{"compound": "Y7Zr8VN16", "space_group": "P-1", "method": "r2SCAN", "ΔEf [eV per atom]": -1.91}
{"compound": "VSbO5", "space_group": "C2/c", "system": "neutral V vacancy, V-rich", "method": "r2SCAN+U", "formation energy E_f [eV]": 12.05}
{"compound": "(101)-oriented SrPbBi2TiNb2O12 surface", "space_group": "I4mm", "method": "r2SCAN+rVV10", "semilocal electron affinity χ = E_vac − EC [eV]": 3.81, "ionisation potential from a semi-local functional [eV]": 5.43}
{"compound": "(110)-oriented beta-Zr surface", "space_group": "Im-3m", "method": "r2SCAN", "E_vac − EF [eV]": 4.23, "experiment": "Zr (Im-3m): work function = 4.13 eV (above the allotropic transition point)"}